First-principles data

Calculations on interstitial H near the interface of Al2O3 on As-terminated In0.5Ga0.5As(001) (defect 1.3 Å deep in In$_{0.5}$Ga$_{0.5}$As from its bottom As-terminated (001) face (interface 2, with Al$_{2}$O$_{3}$), +1 state bonded to 1 As, -1 state to 1 As) with DFT-HSE06 (remark: one site in one model; one charge is only metastable; not converged with the cell's size; a charge may be bound only by the small cell; this method missed its lab check; includes rebonding) yield a vertical level above valence band of In0.5Ga0.5As (charge 0 to -1) of 0.97 eV, a relaxation energy after the vertical transition (charge 0 to -1) of 0.37 eV, a vertical level above valence band of In0.5Ga0.5As (charge -1 to 0) of 0.19 eV, a relaxation energy after the vertical transition (charge -1 to 0) of 0.40 eV and a mass-weighted displacement ΔQ between the charge states (0/-1) of 8.1 amu^½ Å.